Computed values

Within PBEsol, P segregant at the coincidence interface between Ir(111) and β-Si₃N₄(0001) (one solute per 1.60 nm² of interface, lattice-matched at 25:3 surface cells with a 30° twist, mismatch strain of 3.2% and 3.2% taken up by Si₃N₄) (remark: the same calculation in r2SCAN missed its lab check; an idealized interface, with no sites tried inside the Si3N4) is found to have a change in ideal work of separation per segregant atom, Rice-Wang thermodynamic model, segregant on the Ir fracture surface (negative if embrittling) of -1.10 eV.
interstitial H at the (101)[010] symmetric tilt grain boundary in θ-CuAl₂ (solute coverage of one atom per 0.92 nm²) was studied in PBEsol (remark: not checked against measurements; a lower structure of the clean boundary exists), where its ΔW_sep per solute atom (Rice-Wang), solute at the most stable site of either fracture surface, negative for embrittlement equals -0.62 eV.
Within PBEsol, Cl-doped Σ13 (510)[001] symmetric tilt grain boundary in fcc Cu (solute coverage of one atom per 0.98 nm²) (remark: only its sign in r2SCAN was checked against measurements) is found to have a ΔW_sep per solute atom (Rice-Wang), solute at the most stable site of either fracture surface, negative for embrittlement of -2.76 eV.
O at the (10-12)[1-210] symmetric tilt grain boundary of hcp Ru (solute coverage of one atom per 0.69 nm²) was studied in RPBE (remark: only its sign in r2SCAN was checked against measurements), where its ΔW_sep per solute atom (Rice-Wang), solute at the most stable site of either fracture surface, negative for embrittlement equals -3.36 eV.
B at the coincidence interface of Ru(0001) with Si-terminated 3C-SiC(111) (one solute atom per 0.76 nm², matched at 4:3 surface cells, rotated by 30°, SiC strained by 1.4% and 1.4%) was studied in PBEsol (remark: the same calculation in r2SCAN missed its lab check; an idealized interface, with no sites tried inside the SiC; a lower, rearranged form isn't counted; includes a transfer of charge that parted faces wouldn't have), where its free-surface minus interface segregation energy per solute atom (Rice-Wang, negative = embrittling), with the solute on the SiC fracture surface equals -0.29 eV.
interstitial N at the coincidence interface of B20 CoSi(001) with Ta-terminated WC-type TaN(0001) (one solute per 1.54 nm² of interface, lattice-matched at 8:21 surface cells with a 0° twist, mismatch strain of -0.5% and -1.5% taken up by TaN) was studied in PBEsol (remark: the same calculation in r2SCAN missed its lab check; an idealized interface, with no sites tried inside the TaN; the interface was relaxed in a higher electronic state; the conductor would break within itself first), where its free-surface minus interface segregation energy per solute atom (Rice-Wang, negative = embrittling), with the solute on the CoSi fracture surface equals 1.04 eV.
Within PBEsol, boron solute at the Σ3[1-10](112) symmetrical tilt grain boundary in body-centered cubic molybdenum (solute coverage of one atom per 0.73 nm²) (remark: only its sign in r2SCAN was checked against measurements) is found to have a ΔW_sep per solute atom (Rice-Wang), solute at the most stable site of either fracture surface, negative for embrittlement of -0.92 eV.
Within r2SCAN, S on the Al site at the coincidence interface between NiAl(110) and O-terminated α-quartz SiO₂(0001) (one solute per 1.74 nm² of interface, lattice-matched at 15:8 surface cells with a 30° twist, mismatch strain of 2.9% and 0.8% taken up by SiO₂) (remark: this method missed its lab check; an idealized interface, with no sites tried inside the SiO2; the partner has distorted; a lower, rearranged form isn't counted; the conductor would break within itself first; the fracture surfaces are metastable; the bare oxygen-rich face may have a lower form) is found to have a free-surface minus interface segregation energy per solute atom (Rice-Wang, negative = embrittling), with the solute on the NiAl fracture surface of -2.28 eV and an areal change in work of separation caused by the solute (negative if embrittling), solute on the NiAl fracture surface of -0.21 J/m2.
an interstitial H atom at the coincidence interface formed by the Al₃Sc(111) and Ru(0001) surfaces (1 solute per 0.87 nm², 3:13 surface unit cell match, twist angle 16.1°, Ru strain 2.7% and 2.7%) was studied in r2SCAN (remark: this method missed its lab check; an idealized interface, with no sites tried inside the Ru; the conductor would break within itself first), where its change in ideal work of separation per segregant atom, Rice-Wang thermodynamic model, segregant on the Ru fracture surface (negative if embrittling) equals -0.76 eV and its solute-induced change in work of separation, with the solute on the Ru side after fracture equals -0.14 J/m2.
Within RPBE, interstitial C at the coincidence interface of RuAl(110) with N-terminated TiN(111) (one solute atom per 1.64 nm², matched at 13:21 surface cells, rotated by 11.3°, TiN strained by 1.7% and -1.2%) (remark: the same calculation in r2SCAN missed its lab check; an idealized interface, with no sites tried inside the TiN) is found to have a free-surface minus interface segregation energy per solute atom (Rice-Wang, negative = embrittling), with the solute on the TiN fracture surface of -0.38 eV.
Within RPBE, B substituting for Si at the (131) twin boundary in C54 TiSi2 (one solute atom per 0.73 nm², with a the shortest axis and c the longest) (remark: not checked against measurements) is found to have a ΔW_sep per solute atom (Rice-Wang), solute at the most stable site of either fracture surface, negative for embrittlement of -0.14 eV.
Within r2SCAN, sulfur at the coincidence-lattice interface between the (001) faces of Mo and TiN (one solute per 0.79 nm² of interface, lattice-matched at 8:9 surface cells with a 45° twist, mismatch strain of -0.7% and -0.7% taken up by TiN) (remark: this method missed its lab check; an idealized interface, with no sites tried inside the TiN) is found to have a free-surface minus interface segregation energy per solute atom (Rice-Wang, negative = embrittling), with the solute on the TiN fracture surface of 0.26 eV and an areal change in work of separation caused by the solute (negative if embrittling), solute on the TiN fracture surface of 0.05 J/m2.
Within PBEsol, S substituting for Al at the Σ5 (210)[001] symmetric tilt grain boundary in CsCl-type NiAl (one solute atom per 0.73 nm²) (remark: not checked against measurements) is found to have a ΔW_sep per solute atom (Rice-Wang), solute at the most stable site of either fracture surface, negative for embrittlement of -1.85 eV.
Within RPBE, interstitial H at the metastable form of the coincidence interface of Al-terminated θ-CuAl2(001) with N-terminated WC-type TaN(0001) (one solute per 1.08 nm² of interface, lattice-matched at 3:15 surface cells with a 15° twist, mismatch strain of 0.1% and -3.7% taken up by TaN) (remark: the same calculation in r2SCAN missed its lab check; an idealized interface, with no sites tried inside the TaN; the clean interface may be only metastable; a lower structure may exist; the fracture surfaces are metastable; the conductor would break within itself first) is found to have a free-surface minus interface segregation energy per solute atom (Rice-Wang, negative = embrittling), with the solute on the TaN fracture surface of -1.10 eV.
P substituting for Al at the Σ7 (321)[-111] symmetric tilt grain boundary in CsCl-type RuAl (one solute atom per 1.00 nm²) was studied in PBEsol (remark: not checked against measurements), where its ΔW_sep per solute atom (Rice-Wang), solute at the most stable site of either fracture surface, negative for embrittlement equals -0.12 eV.
Within PBEsol, Th at the coincidence interface of Ir(111) with bcc Ta(110) (one solute atom per 0.77 nm², matched at 6:5 surface cells, rotated by 19.5°, Ta strained by 0.8% and -1.3%) (remark: the same calculation in r2SCAN missed its lab check; an idealized interface, with no sites tried inside the Ta; the conductor would break within itself first) is found to have a change in ideal work of separation per segregant atom, Rice-Wang thermodynamic model, segregant on the Ta fracture surface (negative if embrittling) of -0.07 eV.